DFT results

Calculations on the reaction W(CO)6 → W(CO)5* + CO (neutral ligand's displacement) on hydroxylated α-Al2O3(0001) surface (15.3 bridging OH nm⁻²) (1.37 nm² cell) with r²SCAN+rVV10 yield a d(W-O) of the new bond, product of 2.36 Å.
With r²SCAN+rVV10, we obtain for the reaction O-H* + WF6 → O-WF5* + HF (first ligand exchange) on AlN(10-10) surface terminated by one OH per top-layer Al and one H per top-layer N (0.93 nm² cell) a d(W-O) of the new bond, product of 1.81 Å.